Calculated properties

| formula | space group | case | functional | remark | result |
|---|---|---|---|---|---|
| (1 1 0)-oriented Al$_5$Ni$_4$Ti surface | P4/mmm, tetragonal | slab thickness = 6.0 Å | hybrid DFT (HSE06) | - | work function Φ 4.57 eV |
| (0 0 1)-oriented Ti$_5$C$_4$O surface | Immm, orthorhombic | slab thickness = 7.6 Å | PBEsol+DMFT | - | largest lasting magnetic moment of any d shell in the paramagnetic regime 0.094 μ_B; largest instantaneous d-shell magnetic moment 1.533 μ_B; quasiparticle mass renormalization 1.132 |
| (1 1 0)-oriented CuHf$_3$ surface | P4/mmm, tetragonal | slab thickness = 11.0 Å | DFT (PBEsol) | - | surface energy 1.96 J m⁻² |
| LiSrP | P-6m2 | (11-20) surface, 8.5 Å film | r2SCAN+D4+SOC | - | IP 2.93 eV |
| CaYCu2Ge2 | P-3m1 | neutral antisite Cu on the Ge sublattice, 24-atom supercell, elemental reference states | MACE-MPA-0 (machine-learned potential) | doubtful: it relaxed to a cell whose proportions differ from the given one's by over 8% | formation energy E$_f$ 1.33 eV |
| cubic perovskite MoBaO$_3$ | - | Ba-site Sc (Sc$_{\mathrm{Ba}}$), with 25% scandium | HSEsol | doubtful: the cell's symmetry or starting geometry may have kept it from a lower structure | mean density of states in a window of roughly ±0.4 eV centred on E$_F$ 0.433 states/eV per atom |
| InScO$_3$ | R3, rhombohedral | O-site H (H$_{\mathrm{O}}$) (site 2 of 2), site fraction 1/24 | DFT (r2SCAN) | - | calculated largest energy gap near the Fermi level 2.732 eV; calculated gap between the highest occupied and lowest unoccupied levels 0.547 eV |
| NiSr$_2$H$_5$ | I4mm, tetragonal | - | DFT-LDA | - | mean density of states in a window of roughly ±0.2 eV centred on E$_F$ 0.255 states/eV per atom |
| Ga$_3$In$_5$P$_6$As$_2$ | Pm, monoclinic | neutral vacant P site (Va$_{\mathrm{P}}$) (site 5 of 6), 32-atom supercell | DFT (r2SCAN) | doubtful | total magnetic moment per cell 0.333 μ_B; maximum local spin moment 0.037 μ_B |
| Rh$_2$Cr$_2$C | - | (10$\bar{1}$1) slab, thickness ≈ 9 Å, indices referred to the ordered cell, Mo substituted for the outermost Cr | r2SCAN-L | - | work function Φ 4.39 eV |
| AgUBa$_3$S$_6$ | R$\bar{3}$c, rhombohedral | U-site Pa (Pa$_{\mathrm{U}}$), site fraction 1/4 | DFT (PBEsol) | - | substitution energy -1.17 eV |
| (1 0 0)-oriented InCu$_4$Au$_4$ surface | I4/m, tetragonal | slab thickness = 8.0 Å | PET-OMat-S (machine-learned potential) | - | surface energy 0.84 J m⁻² |
| InCuPdTi | F$\bar{4}$3m, cubic | neutral Ti-on-Cu antisite (Ti$_{\mathrm{Cu}}$), 32-atom supercell | r2SCAN+SOC | - | mean density of states in a window of roughly ±0.4 eV centred on E$_F$ 0.543 states/eV per atom |
| RuLa$_3$Te$_2$ | I4/mmm, tetragonal | La-site Ba (Ba$_{\mathrm{La}}$) (6-fold site), site fraction 1/15 | DFT (r2SCAN) | - | unit-cell edge length a 4.552 Å; c-axis length 18.85 Å; mean distance between the dopant and its 6 nearest neighbours 3.669 Å; relative change in mean atomic volume 0.889 % |
| (1 1 0)-oriented SnWS$_3$Se surface | Imm2, orthorhombic | slab thickness = 15.3 Å | r2SCAN+SOC | - | mean density of states in a window of roughly ±0.2 eV centred on E$_F$ 0.330 states/eV per atom |
| PtRu$_6$Nb$_5$ | C2/m, monoclinic | Nb-site Zr (Zr$_{\mathrm{Nb}}$) (site 3 of 3), site fraction 1/10 | DFT (PBEsol) | - | substitution energy -0.70 eV |